First-principles data

Task: estimate the r2SCAN result for Rh4Ir5Pt (C2/m).
Answer: average Bader volume per Rh atom 13.3 Å3, average Bader volume per Ir atom 14.5 Å3 and average Bader volume per Pt atom 15.4 Å3

Task: estimate the r2SCAN result for MoCr3Ga2C2 (P3m1).
Answer: CIELAB lightness 77, redness (a*) -1, b* 4 and metric chroma C*_ab 4

Q: What does r2SCAN give for Mn2Co (Pnma)?
A: The shear modulus μ is 58.2 GPa, the Young modulus is 149 GPa, the ν is 0.28, the theoretical density is 7.36 g/cm3, the bulk modulus of elasticity is 110 GPa and the universal anisotropic index is 2.8.

Task: estimate the r2SCAN result for Cu5GaGe (Cmcm).
Answer: CIELAB lightness 80, redness (a*) 4, b* 3 and metric chroma C*_ab 5

Q: What does r²SCAN+rVV10 give for C17H15N3 (P-1)?
A: The electron density-of-states effective mass is 4.9 m₀, the N_C (300 K) is 2.7e+20 per cm³, the energy separation to the next conduction band is 0.09 eV, the hole effective mass m_p* is 17 m₀, the density of states effective mass of holes is 8.7 m₀ and the 300 K effective density of valence-band states N_V is 6.5e+20 per cm³.

Task: estimate the r2SCAN result for Zr3Pd7 (C2/m).
Answer: g(E_F) 0.51 per eV per atom

Q: What does r²SCAN shifted to the HSE06 gap give for CaZrIrO6 (P-31c)?
A: The n(E ⊥ c) at 589 nm is 3.08 and the refractive index at 589 nm for light polarized along c is 2.69.

Q: What does r2SCAN give for FrTa(PO4)2 (C2/m)?
A: The average Bader charge of Fr is 0.94 e, the average Bader charge of Ta is 3.17 e, the average Bader charge of P is 3.89 e and the average Bader charge of O is -1.49 e.

Task: estimate the r2SCAN result for Ca2Rh (C2/m).
Answer: interband imaginary permittivity ε″ at 3 eV 9.2 and interband imaginary permittivity ε″ at 5 eV 3.2

Task: estimate the r2SCAN result for Nb12RhAu3 (Pmmm).
Answer: reflectance at 450 nm 66 %, reflectance at 550 nm 65 %, reflectance at 633 nm 65 % and reflectance at 650 nm 66 %

Q: What does r2SCAN give for BaPdCuIn (R3m)?
A: The interband imaginary permittivity ε″ at 0.5 eV is 36, the interband imaginary permittivity ε″ at 0.75 eV is 29, the interband imaginary permittivity ε″ at 1 eV is 16, the interband imaginary permittivity ε″ at 1.25 eV is 10, the interband imaginary permittivity ε″ at 1.5 eV is 6.9 and the interband imaginary permittivity ε″ at 2 eV is 6.8.

Task: estimate the r2SCAN result for LaNi4Au (F-43m).
Answer: Drude plasma frequency 2.96 eV, Fermi velocity v_F (rms) 2.47 ×10⁵ m/s, resistivity–mean free path product (ρλ) 17.4 ×10⁻¹⁶ Ω m² and spin polarization of the current -14 %

Task: estimate the r2SCAN result for Ba3InTi2O9 (P-3m1).
Answer: Drude plasma frequency 1.32 eV, Fermi velocity v_F (rms) 1.59 ×10⁵ m/s, resistivity–mean free path product (ρλ) 48.2 ×10⁻¹⁶ Ω m², plasma frequency along the direction where it is lowest 0.95 eV, max. plasma freq. 1.48 eV and ρλ product along the best axis 39.4 ×10⁻¹⁶ Ω m²

Task: estimate the r2SCAN result for Mg15In4Ga (P4/mmm).
Answer: interband imaginary permittivity ε″ at 3 eV 6.5 and interband imaginary permittivity ε″ at 5 eV 1.1

Task: estimate the r²SCAN+rVV10 result for Ca(SCN)2·2H2O (Pnma).
Answer: energy spacing of the two uppermost valence bands 0.00 eV

Task: estimate the r²SCAN+rVV10 result for Li5CeTe4 (Immm).
Answer: formation energy relative to the convex hull 49 meV/atom, cohesive energy (E_coh) 3.52 eV/atom, theoretical density 4.16 g/cm3 and formation energy per atom including spin-orbit coupling -1.262 eV/atom

Task: estimate the r2SCAN result for TiRhCuIn (F-43m).
Answer: shear modulus μ 38.3 GPa, Young modulus 106 GPa, ν 0.39, theoretical density 8.91 g/cm3, bulk modulus of elasticity 162 GPa and universal anisotropic index 1.8

Task: estimate the r2SCAN result for Y2TiNi4Ge3 (P-4m2).
Answer: Y magnetic moment 0.07 Bohr magnetons and Ti magnetic moment 0.32 Bohr magnetons

Q: What does r2SCAN give for Ni9Ge2Sb (P4/mmm)?
A: The N(E_F) including spin-orbit coupling is 0.33 per eV per atom.

Q: What does r²SCAN+rVV10 give for NiBSe3 (C2/m)?
A: The shear modulus μ is 24.9 GPa, the Young modulus is 63.9 GPa, the ν is 0.28, the theoretical density is 5.65 g/cm3, the bulk modulus of elasticity is 33.3 GPa and the universal anisotropic index is 12.

Task: estimate the r2SCAN result for Ho4NiB14 (P4/mnc).
Answer: volume-normalised absorption cross-section of a small spherical particle in water over 400–700 nm 20 μm²/μm³ and volume-normalised absorption cross-section of a small spherical particle in water over 700–1350 nm 7.8 μm²/μm³

Q: What does r²SCAN+rVV10 give for Cs3Tl3PbCl8 (R-3m)?
A: The electric field gradient V_zz at Pb is 0.88 ×10²¹ V/m² and the EFG asymmetry parameter η at the Pb site is 0.00.

Task: estimate the r²SCAN+rVV10 result for TiV2Te6 (C2/m).
Answer: bulk modulus B 35 GPa

Q: What does r²SCAN+rVV10 give for CeVSb3 (Pbcm)?
A: The formation energy is -0.68 eV/atom.

Task: estimate the r2SCAN result for V5FeIr4 (P4/mmm).
Answer: maximum ρλ over the transport axes 26.3 ×10⁻¹⁶ Ω m² and spin polarization of the current -5 %

Task: estimate the r2SCAN result for BaAu4Ga4 (P42/nmc).
Answer: average Bader charge of Ba 1.38 e, average Bader charge of Au -0.85 e and average Bader charge of Ga 0.50 e

Task: estimate the r²SCAN+rVV10 result for K4LiPa3Te8 (R-3m).
Answer: N(E_F) including spin-orbit coupling 0.57 per eV per atom

Task: estimate the r²SCAN with spin–orbit coupling result for SrCaPI (R3m).
Answer: energy separation of the spin-split valence bands 0.00 meV and SOC-induced conduction-band spin splitting 0.00 meV

Q: What does r²SCAN+U give for delafossite CuCoO2?
A: The electron density-of-states effective mass is 2.9 m₀, the N_C (300 K) is 1.2e+20 per cm³, the energy separation to the next conduction band is 1.28 eV, the hole effective mass m_p* is 3.7 m₀, the density of states effective mass of holes is 28 m₀ and the 300 K effective density of valence-band states N_V is 3.7e+21 per cm³.

Q: What does HSE06 give for C7H11Cl4N2Sb (C2/c)?
A: The calculated lowest direct bandgap is 4.13 eV, the bandgap calculated with spin–orbit coupling (SOC) is 4.05 eV and the calculated direct band gap with SOC is 4.05 eV.

Q: What does r²SCAN+rVV10 give for Cs3Ac2US6 (C2/m)?
A: The highest spin moment in any atom-centred sphere is 2.62 Bohr magnetons.

Task: estimate the r2SCAN result for RhIr2Pt (R3m).
Answer: unscreened intraband plasma energy 8.16 eV, lowest unscreened intraband plasma energy over electric-field directions 7.20 eV, plasmonic figure of merit −ε′/ε″ at 633 nm 0.90, absorptance averaged over the solar spectrum in the opaque limit 18 %, fraction of daylight transmitted by a 10-nm-thick film 10 % and spectral width of the hyperbolic regime 0.00 eV